Simulation summary

## HfSiO$_4$ (hafnium silicate) (I4$_1$/amd, no. 141), Cu dopant on a Hf site (CuHf), charge -2, spin 1/2, about C2v symmetry, nucleus: Hf with 8 O at 2.01 to 2.30 Å, 3.57 Å from the atom with the most spin, mean of 2 alike
r2SCAN on HSE06 geometries results
remark: hardly checked against measurements for such a metal; the isotropic part lacks core polarization
isotropic ¹⁷⁷Hf hyperfine coupling a: -1.69 MHz
axial ¹⁷⁷Hf hyperfine coupling b (A∥ = a + 2b): 0.07 MHz

## m-hafnia, Os dopant on a Hf site (OsHf), charge +1, spin 3/2, about C1 symmetry, nucleus: Hf with 7 O at 2.03 to 2.33 Å, 3.37 Å from the atom with the most spin
DD-PBE0 on HSE06 geometries results
remark: hardly checked against measurements for such a metal; the isotropic part lacks core polarization
isotropic ¹⁷⁷Hf hyperfine coupling a: 7.80 MHz
axial ¹⁷⁷Hf hyperfine coupling b (A∥ = a + 2b): 0.54 MHz

## HfZrO4 (Pc), Ta on Hf's site next to interstitial H, polar orthorhombic phase, Hf and Zr in alternate (001) planes, charge -1, spin 1/2, about C1 symmetry, nucleus: Hf with 7 O at 2.09 to 2.33 Å and 1 H at 2.44 Å, 3.43 Å from the atom with the most spin
HSE06 results
remark: hardly checked against measurements for such a metal; the isotropic part lacks core polarization
isotropic ¹⁷⁷Hf hyperfine coupling a: -1.23 MHz
axial ¹⁷⁷Hf hyperfine coupling b (A∥ = a + 2b): 1.63 MHz